DFT results

[transition-state theory on r²SCAN+rVV10 (no better than guessing on published processes)] pristine Ru(0001) against a methylated amorphous SiO2 model of SiOCH bearing 2.8 Si-CH3 and 1.4 OH groups per nm², initial uptake of (ethylcyclopentadienyl)(pyrrolyl)ruthenium after the inhibitor (dimethylamino)trimethylsilane (100 Pa; a full layer wherever it stays), precursor partial pressure 10 Pa (remark: this method missed its lab check on sticking probabilities; first steps on ideal surfaces, not a film's selectivity; one patch of a glass that a learned potential made; the limits are for a further step that takes 1 s or no time; the slab may have a lower form; this approach missed its lab check on selectivity; uptake on Ru(0001) is rough; uptake on SiOCH is rough): minimum log10 ratio of the uptake rate on Ru(0001) to that on SiOCH at 150 °C = 10.6, minimum log10 ratio of the uptake rate on Ru(0001) to that on SiOCH at 250 °C = 7.6, minimum log10 ratio of the uptake rate on Ru(0001) to that on SiOCH at 350 °C = 5.5, orders of magnitude by which uptake on Ru(0001) is faster than on SiOCH at 150 °C, upper limit = 16.3, orders of magnitude by which uptake on Ru(0001) is faster than on SiOCH at 250 °C, upper limit = 12.1, orders of magnitude by which uptake on Ru(0001) is faster than on SiOCH at 350 °C, upper limit = 9.4